Compound, Symmetry, Functional, Result
Be6 C2 O3, "R-3c, #167", diffusion Monte Carlo on cohesion (with LDA's fixed nodes), DMC atomization energy per atom 4.90 eV per atom
Li1 Mn1 P1, "P4/nmm, #129", HSE06, net spin moment 0.00 μ_B/atom